According to r2SCAN, orthorhombic Sc3CoGe2 (No. 62) has an occupation n_4p per Ge atom of 3.4 and a band center ε_4p − EF of occupied Ge states of -2.65 eV.

According to r2SCAN+rVV10, cubic PdBiSb (No. 216) has an occupation n_4d per Pd atom of 9.3, a band center ε_4d − EF of occupied Pd states of -3.57 eV, an occupation n_6s per Bi atom of 1.9, a band center ε_6s − EF of occupied Bi states of -11.01 eV, an occupation n_6p per Bi atom of 2.9 and a band center ε_6p − EF of occupied Bi states of -3.69 eV.

At the r2SCAN+rVV10 level, monoclinic BaAgAmS3 (No. 12) shows an occupation n_4d per Ag atom of 9.8, a band center ε_4d − EF of occupied Ag states of -3.69 eV, an occupation n_5p per Ba atom of 6.0, a band center ε_5p − EF of occupied Ba states of -12.64 eV, an occupation n_6d per Am atom of 2.0 and an occupation n_5f per Am atom of 6.4.

At the r2SCAN level, tetragonal Y4TlIn3 (No. 123) shows an occupation n_5s per In atom of 1.2, a band center ε_5s − EF of occupied In states of -5.94 eV, an occupation n_5p per In atom of 2.2 and a band center ε_5p − EF of occupied In states of -2.26 eV.

At the r2SCAN+rVV10 level, Rb3VTe3Se (R3m) shows an occupation n_4p per Rb atom of 6.0, an occupied Rb 4p band centre relative to the VBM of -11.04 eV, an occupation n_3d per V atom of 3.7, an occupied V 3d band centre relative to the VBM of -1.88 eV, an occupation n_5s per Te atom of 1.8 and an occupied Te 5s band centre relative to the VBM of -9.87 eV.

According to r2SCAN, cubic Sc3MgC (No. 221) has an occupation n_3d per Sc atom of 1.8, a band center ε_3d − EF of occupied Sc states of -1.34 eV, an occupation n_2p per C atom of 3.6 and a band center ε_2p − EF of occupied C states of -2.31 eV.

At the r2SCAN level, Y8CoGa2 (C2/m) shows an occupation n_4p per Ga atom of 2.6 and a band center ε_4p − EF of occupied Ga states of -1.74 eV.

At the r2SCAN level, CaAgSi (P-6m2) shows an occupation n_4d per Ag atom of 9.8, a band center ε_4d − EF of occupied Ag states of -5.07 eV, an occupation n_3p per Si atom of 3.7 and a band center ε_3p − EF of occupied Si states of -2.09 eV.

According to r2SCAN, monoclinic Ca2AgSbO6 (No. 11) has an occupation n_2p per O atom of 5.1 and an occupied O 2p band centre relative to the VBM of -1.82 eV.

According to r2SCAN, Ni8B2As (C2/m) has an occupation n_3d per Ni atom of 8.8, a band center ε_3d − EF of occupied Ni states of -2.11 eV, an occupation n_2p per B atom of 2.8, a band center ε_2p − EF of occupied B states of -4.79 eV, an occupation n_4s per As atom of 1.6 and a band center ε_4s − EF of occupied As states of -12.74 eV.

At the r2SCAN level, tetragonal NbIr2Cu (No. 139) shows an occupation n_4d per Nb atom of 4.2, a band center ε_4d − EF of occupied Nb states of -3.29 eV, an occupation n_5d per Ir atom of 8.0, a band center ε_5d − EF of occupied Ir states of -3.02 eV, an occupation n_3d per Cu atom of 9.7 and a band center ε_3d − EF of occupied Cu states of -2.92 eV.

According to r2SCAN, monoclinic FePtSb4 (No. 10) has an occupation n_3d per Fe atom of 7.0, a band center ε_3d − EF of occupied Fe states of -2.00 eV, an occupation n_5d per Pt atom of 9.0, a band center ε_5d − EF of occupied Pt states of -4.04 eV, an occupation n_5s per Sb atom of 1.7 and a band center ε_5s − EF of occupied Sb states of -9.45 eV.

At the r2SCAN level, tetragonal MoNiRhPt (No. 119) shows an occupation n_4d per Mo atom of 5.1, a band center ε_4d − EF of occupied Mo states of -3.33 eV, an occupation n_3d per Ni atom of 8.8, a band center ε_3d − EF of occupied Ni states of -1.72 eV, an occupation n_4d per Rh atom of 8.2 and a band center ε_4d − EF of occupied Rh states of -3.19 eV.

At the r2SCAN+rVV10 level, triclinic C28H28CoN2O6 (No. 2) shows an occupation n_2p per N atom of 2.9, an occupied N 2p band centre relative to the VBM of -6.09 eV, an occupation n_1s per H atom of 0.7, an occupied H 1s band centre relative to the VBM of -6.92 eV, an occupation n_3d per Co atom of 7.2 and an occupied Co 3d band centre relative to the VBM of -2.03 eV.

According to r2SCAN+rVV10, orthorhombic Na3BaSr2BiAs2 (No. 38) has an occupation n_4s per As atom of 1.8, an occupied As 4s band centre relative to the VBM of -9.28 eV, an occupation n_4p per As atom of 4.9 and an occupied As 4p band centre relative to the VBM of -1.22 eV.

At the r2SCAN level, Hf3Co6P5 (Pmmn) shows an occupation n_5d per Hf atom of 3.2, a band center ε_5d − EF of occupied Hf states of -3.50 eV, an occupation n_3d per Co atom of 7.9, a band center ε_3d − EF of occupied Co states of -2.38 eV, an occupation n_3p per P atom of 3.7 and a band center ε_3p − EF of occupied P states of -5.45 eV.

At the r2SCAN level, orthorhombic MgTa3Ru4 (No. 47) shows an occupation n_5d per Ta atom of 3.8, a band center ε_5d − EF of occupied Ta states of -3.82 eV, an occupation n_4d per Ru atom of 7.4 and a band center ε_4d − EF of occupied Ru states of -3.47 eV.

At the r2SCAN level, orthorhombic Nb6SnSb (No. 38) shows an occupation n_5s per Sb atom of 1.4, a band center ε_5s − EF of occupied Sb states of -10.92 eV, an occupation n_5p per Sb atom of 3.4 and a band center ε_5p − EF of occupied Sb states of -4.40 eV.

At the r2SCAN level, triclinic K9Sm3Si12O32F2 (No. 2) shows an occupation n_3p per K atom of 6.0, an occupied K 3p band centre relative to the VBM of -11.22 eV, an occupation n_5d per Sm atom of 1.2, an occupied Sm 5d band centre relative to the VBM of -2.33 eV, an occupation n_3p per Si atom of 0.9 and an occupied Si 3p band centre relative to the VBM of -4.34 eV.

According to r2SCAN+U+rVV10, rhombohedral SrMn3Br8 (No. 166) has an occupation n_3d per Mn atom of 5.2, an occupied Mn 3d band centre relative to the VBM of -3.17 eV, an occupation n_4p per Br atom of 5.6 and an occupied Br 4p band centre relative to the VBM of -1.85 eV.

At the r2SCAN level, rhombohedral Sr4MgZn2 (No. 166) shows an occupation n_3d per Zn atom of 10 and a band center ε_3d − EF of occupied Zn states of -7.15 eV.

According to r2SCAN+U, trigonal BaCrSbO6 (No. 149) has an occupation n_5p per Sb atom of 1.0, an occupied Sb 5p band centre relative to the VBM of -4.59 eV, an occupation n_2p per O atom of 5.0 and an occupied O 2p band centre relative to the VBM of -2.50 eV.

According to r2SCAN+rVV10, orthorhombic Ra3ThS7 (No. 44) has an occupation n_6d per Th atom of 2.3, an occupation n_5f per Th atom of 0.7, an occupied Th 5f band centre relative to the VBM of -1.09 eV, an occupation n_3p per S atom of 4.8 and an occupied S 3p band centre relative to the VBM of -1.84 eV.

According to r2SCAN, orthorhombic PtInGa2 (No. 63) has an occupation n_5d per Pt atom of 8.9, a band center ε_5d − EF of occupied Pt states of -4.17 eV, an occupation n_5s per In atom of 1.1, a band center ε_5s − EF of occupied In states of -5.44 eV, an occupation n_5p per In atom of 1.7 and a band center ε_5p − EF of occupied In states of -4.70 eV.